First-principles data

DFT-PBE gives YNbO4 (P2/c) (started as P2/c) a ΔHf of -3.2 eV atom⁻¹.